Computed values

I_i diffusion in titanium monosilicide (TiSi) (space group Pnma) (resting state: I_Si + kicked-out Si) was studied in r²SCAN (remark: not checked against measurements; the lowest interstitial has a host atom off its site, which may take a high barrier to reach; in the undisturbed crystal it would dissolve less, bind to vacancies much more strongly and perhaps move faster; the small cell strains the interstitial, raising its energy; the small cell strains the saddle, raising its energy), where its migration energy Em along [100] excluding zero-point energy equals 2.09 eV and its Em along [100] (with ZPE) equals 2.08 eV.